r²SCAN+rVV10 gives a neutral tellurium vacancy defect (VTe) in In2 Mg1 Te4 (I-4, no. 82) a change of the net moment by a vacancy of 0.00 μB.
r²SCAN predicts that the (041) facet of Al2 Ni1 Y1 (Cmcm, no. 63) (spin polarisation off) has a surface energy of 1.58 J/m2.
r²SCAN predicts that Al1 Pa3 (I4/mmm, no. 139) has a volume of 22.8 Å³/atom.
HSE gives Cl6 Na2 Th1 (P42/mnm, no. 136) a net moment of 0.00 μB/atom.
an optimally tuned hybrid (PBE-based) gives La2 O11 Te4 (C2/c, no. 15) a tuned share of exact exchange at short range of 25.0 % and a spread of the Wannier function that it's tuned on of 0.99 Å².
rev-vdW-DF2 predicts that Bi1 Ge1 Te3 (P-31m, no. 162) has a volume of 34.0 Å³/atom.
r²SCAN gives La1 Ni2 Si1 (R-3m, no. 166) a resistivity at 300 K of a square wire 8 nm wide in r2SCAN of 20.5 μΩ cm.
RPBE gives the (103) facet of N3 Sc1 Zr2 (Immm, no. 71) (remark: on (103), next to N and Zr) a barrier to splitting gaseous H2 in RPBE of 0.77 eV, a transition-state energy for splitting H2 in RPBE of 0.77 eV and an energy of H2's fragments side by side in RPBE of 0.55 eV.
r²SCAN+rVV10 predicts that Cu1 Sn6 Sr2 (Amm2, no. 38) has a shear modulus of 30 GPa and a Young's modulus of 75 GPa.
r²SCAN predicts that Lu1 Mn1 Sn2 (P21/m, no. 11) has a largest atomic moment of 3.57 μB, a magnetisation of 0.00 T, a size of the spin polarisation at Fermi level of 0.00 % and a lead of parallel spins over the best other order of -46 meV per magnetic atom.
PET-MAD gives Al5 Co1 (I4/mcm, no. 140) (temperature: 1600) a difference between the largest and the smallest expansion along the cell's axes, from 300 K to 1600 K, in dynamics under a universal potential of 4.3 10⁻⁶/K.
r²SCAN predicts that CaLaAlO4 (Cmcm) has a volume of 12.1 Å³/atom.
r²SCAN gives the (0001) facet of triple perovskite Ba3NiNb2O9 a surface energy of 1.03 J/m2.
r²SCAN gives Ag7 Al3 (Pmmn, no. 59) (slab: large) (remark: +2.87 eV on another face) an adsorption energy of OOH by r2SCAN of 2.65 eV.
r²SCAN gives the (100) facet of Ga1 Mg4 Pd1 (F-43m, no. 216) a surface energy of 0.98 J/m2.
r²SCAN+rVV10 gives Cu1 Te1 Tl1 (P-6m2, no. 187) an energy of formation of -0.17 eV/atom.
GGA-PBEsol predicts that N2 Zr5 (C2/c, no. 15) (compare: elements) has a volume in PBEsol of 16.81 Å³ per atom and a formation energy in PBEsol of -1.164 eV per atom.
r²SCAN0 gives O28 Si7 Tc1 Y8 (Cm, no. 8) (remark: the magnetic order is undecided) a net moment of 0.02 μB/atom.
r²SCAN gives Pb3 Y5 (P63/mcm, no. 193) a density of 7.52 g/cm³, an energy above competing phases of -73 meV/atom, a cohesive energy of 4.38 eV/atom and a states at Fermi level of 0.50 per eV per atom.
r²SCAN predicts that F40 Fe1 Ga8 Sn7 (C2, no. 5) has a volume of 14.2 Å³/atom.
DD-r²SCANH with spin-orbit coupling predicts that ordered In0.25Al0.75As (P-43m, no. 215) has an excess of the least direct gap over the band gap by DD-r2SCANH of 0.02 eV.
r²SCAN gives Au1 Ba1 Pt1 Sn2 (P4/nmm, no. 129) an energy of formation of -0.78 eV/atom.
HSE gives Ba1 C2 N2 O2 (R-3c, no. 167) a theoretical band gap of 6.01 eV.
r²SCAN predicts that Ca1 Pt1 Zn2 (Cmcm, no. 63) has a net moment of 0.00 μB/atom.